At the rSCAN level, chalcopyrite CuInS2 (I-42d) shows a calculated electronic band gap of 0.2 eV. Experimentally, it has a band gap of 1.53 eV (chalcopyrite). According to LDA, ordered Ta₀.₅Nb₀.₅C (P6̄, no. 174) (-3% biaxial strain in the (10-10) plane) has a calculated electronic band gap of 0.0 eV. According to HSE06@PBE, ordered In₀.₅Al₁.₅O₃ (R3, no. 146) has a calculated electronic band gap of 5.4 eV. According to GGA-PBEsol, PdMnS2 (Pmm2) (remark: not the ground state) has a calculated electronic band gap of 0.0 eV. According to GGA-PBE, BiRuAl₂Se₆ (R3, no. 146) (at 5 GPa) has a calculated electronic band gap of 0.0 eV. According to GW (G₀W₀@LDA), cubic perovskite SrHfO₃ has a calculated electronic band gap of 5.7 eV. As measured, it has a band gap of 6.1 eV (cubic perovskite). According to GGA-PBEsol, a 2D form of CrNbTe₄ has a calculated electronic band gap of 0.0 eV. At the HSE06@PBE level, Sr₂OCl₂ (Cmmm, no. 65) shows a calculated electronic band gap of 5.1 eV. According to r²SCAN, fluorite HfH2 (Fm-3m) has a calculated electronic band gap of 0.0 eV. According to HSE06+D3(BJ), BaHfS₃ (P6₃/mmc, no. 194) has a calculated electronic band gap of 0.9 eV. At the RPBE level, Bi₂CrO₆ (I4̄2m, no. 121) shows a calculated electronic band gap of 2.5 eV. Experimentally, Bi2CrO6 (phase not stated) has a band gap of 2.05 eV. At the HSE03 level, Ba₂SnTiO₆ (P4mm, no. 99) shows a calculated electronic band gap of 3.8 eV. According to rev-vdW-DF2, ZrTi₂Si₂Ge (Cmmm, no. 65) (+0.75% uniaxial strain along [100]) has a calculated electronic band gap of 0.0 eV. At the GGA-PBE level, KCdCl3 (Pm-3m) shows a calculated electronic band gap of 1.8 eV. According to PBE0@PBE, Hg2MgZnS4 (P3m1) (P3m1 order with 10% unlike pairs) has a calculated electronic band gap of 1.7 eV. According to PBE0, hexagonal CdS (-2.4% uniaxial strain along [11-20]) has a calculated electronic band gap of 2.7 eV. In the lab, unstrained CdS (wurtzite, P63mc) shows a band gap of 2.42 eV (at Γ).